Computed values

We ran HSE06 on tetragonal O4TaV [I41md, No. 109] and found that its enthalpy of formation is -2.9 eV/atom.

When triclinic Ca4N4Ru [P-1, No. 2] is calculated with r2SCAN, the enthalpy of formation is -0.8 eV/atom.

We ran r2SCAN on La4C [Pm-3m] (no spin) and found that its enthalpy of formation is 0.0 eV/atom.

We ran r2SCAN on triclinic O16PbZr7 [P1, No. 1] and found that its enthalpy of formation is -3.4 eV/atom.

We ran r2SCAN+D4 on Al8C32PN15H32Br24 [P1] and found that its enthalpy of formation is -0.4 eV/atom.

We ran r2SCAN+rVV10 on calcium ferrite-type CaAl2O4 [Pnma] and found that its enthalpy of formation is -3.4 eV/atom. Experimentally, CaAl2O4 (amorphous) has a formation enthalpy of -550 kcal/mol, or -3.41 eV/atom.

When rhombohedral ErTe2Tl [R-3m, No. 166] is calculated with r2SCAN+rVV10, the enthalpy of formation is -1.2 eV/atom.

We ran r2SCAN on La2(SeO3)3 [Pnma] and found that its enthalpy of formation is -2.0 eV/atom. When it is measured, the formation enthalpy is -2852.2 kJ/mol (298.15 K, solution calorimetry).

When trigonal Al16HoO64Si16Sr7 [P-3, No. 147] is calculated with r2SCAN, the enthalpy of formation is -3.2 eV/atom.

When hexagonal InNZr2 [P63/mmc, No. 194] is calculated with PBEsol, the enthalpy of formation is -1.2 eV/atom.

When Ca3Cu12PdSn16O48 [Fmm2] is calculated with HSE06, the enthalpy of formation is -1.4 eV/atom.

We ran r2SCAN on tetragonal FeIrO4 [I41md, No. 109] and found that its enthalpy of formation is -1.2 eV/atom.